DFT results

Calculations on LaSnSe (I4/mmm) with PET-OMAD-S (machine-learned potential) yield an atomic volume of 27.7 Å³ per atom. With PET-MAD-S 1.6 (machine-learned potential), we obtain for a neutral Ga-site vacancy (VGa) in Pt2CuGa (I4/mmm) (supercell size: 32 atoms, reference: pure elements) an energy of formation of 2.67 eV.